First-principles data

formula; space group; theory; theoretical band gap E_g [eV]
Al3SbTe2Se; Cmc21, No. 36; r2SCAN+rVV10; 1.89
RbAgZrSeS2; Cmcm, No. 63; DD-RSH-CAM with spin-orbit coupling; 1.59
AlSbSiO6; P42nm, No. 102; DD-r2SCANH with spin-orbit coupling; 6.21
Ba12SrO6(O2)7; I4/mmm, No. 139; DFT (r2SCAN); 1.88